We ran r2SCAN on Pu₂CrBa₃O₉ in P3̄m1 and found that its unsigned on-site spin magnetic moment (Cr, w/ SOC) is 2.40 μB and its net spin magnetic moment including spin–orbit interaction is 3.68 μB per formula unit.
When AuSb₂F₁₂ in P1̄ is calculated with r²SCAN+rVV10, the unsigned on-site spin magnetic moment (Au, w/ SOC) is 0.59 μB.
When Fe₂HfCeH₆ in R3̄m is calculated with r2SCAN, the unsigned on-site spin magnetic moment (Ce, w/ SOC) is 0.88 μB.
We ran r²SCAN+rVV10 on BiGdOSe₂ in P4/nmm and found that its unsigned on-site spin magnetic moment (Gd, w/ SOC) is 6.83 μB.
We ran r²SCAN+U on CrAcO₄ in I4₁/amd and found that its unsigned on-site spin magnetic moment (Cr, w/ SOC) is 0.77 μB.
We ran r²SCAN+rVV10 on SnU₂K₂Se₆ in C2/m and found that its unsigned on-site spin magnetic moment (U, w/ SOC) is 1.90 μB and its net spin magnetic moment including spin–orbit interaction is 3.77 μB per formula unit.
We ran r2SCAN on Ir₂PaEu in Pmmn and found that its unsigned on-site spin magnetic moment (Eu, w/ SOC) is 6.67 μB.
We ran r2SCAN on Pt₃MnTi₂ in P4/mmm and found that its unsigned on-site spin magnetic moment (Mn, w/ SOC) is 4.06 μB and its net spin magnetic moment including spin–orbit interaction is 1.25 μB per formula unit.
We ran r2SCAN on Cr₂Tl₂AsS₆ in C2/m and found that its unsigned on-site spin magnetic moment (Cr, w/ SOC) is 2.65 μB.
We ran r2SCAN on PuBiYO₂ in I4mm and found that its unsigned on-site spin magnetic moment (Pu, w/ SOC) is 4.03 μB and its net spin magnetic moment including spin–orbit interaction is 4.71 μB per formula unit.
We ran r2SCAN on WPuCsO₆ in Imma and found that its unsigned on-site spin magnetic moment (Pu, w/ SOC) is 2.51 μB.
When RaCuCmSe3 in Cmcm is calculated with r²SCAN+rVV10, the Cm-site μ_spin magnitude (incl. SO coupling) is 6.53 μB.
We ran r2SCAN on YbPbBa₂O₆ in P1̄ and found that its unsigned on-site spin magnetic moment (Yb, w/ SOC) is 1.03 μB.
We ran r²SCAN+rVV10 on PuPb₂Rb₃S₆ in C2/m and found that its unsigned on-site spin magnetic moment (Pu, w/ SOC) is 3.36 μB.
When AgCo₂Hf₂ in P4/mbm is calculated with r2SCAN, the unsigned on-site spin magnetic moment (Co, w/ SOC) is 1.22 μB.
When Bi₅MnLa₃ in P6₃/mcm is calculated with r²SCAN+rVV10, the unsigned on-site spin magnetic moment (Mn, w/ SOC) is 4.21 μB and the net spin magnetic moment including spin–orbit interaction is 4.06 μB per formula unit.
When PaYCs₂Se₄ in P2/m is calculated with r²SCAN+rVV10, the unsigned on-site spin magnetic moment (Pa, w/ SOC) is 1.22 μB.
We ran r²SCAN+rVV10 on AcCeTl₂Se₄ in P2/m and found that its unsigned on-site spin magnetic moment (Ce, w/ SOC) is 1.01 μB and its net spin magnetic moment including spin–orbit interaction is 0.99 μB per formula unit.
We ran r2SCAN on Ru₃YbB₂ in P6/mmm and found that its unsigned on-site spin magnetic moment (Yb, w/ SOC) is 0.32 μB and its net spin magnetic moment including spin–orbit interaction is 0.58 μB per formula unit.
When Np₃AgK₄O₁₂ in Im3̄m is calculated with r²SCAN+U, the unsigned on-site spin magnetic moment (Ag, w/ SOC) is 0.24 μB and the unsigned on-site spin magnetic moment (Np, w/ SOC) is 0.98 μB.
We ran r²SCAN+rVV10 on UInHgCl₆ in P3̄1c and found that its unsigned on-site spin magnetic moment (U, w/ SOC) is 1.05 μB.
When Au₅Cr in Amm2 is calculated with r2SCAN, the unsigned on-site spin magnetic moment (Cr, w/ SOC) is 3.74 μB.
When PtFe₃Mo₆N₂ in P2₁ is calculated with r2SCAN, the unsigned on-site spin magnetic moment (Fe, w/ SOC) is 2.78 μB and the net spin magnetic moment including spin–orbit interaction is 7.77 μB per formula unit.
When UCdTl₂S₄ in P2/m is calculated with r²SCAN+rVV10, the unsigned on-site spin magnetic moment (U, w/ SOC) is 1.78 μB and the net spin magnetic moment including spin–orbit interaction is 1.90 μB per formula unit.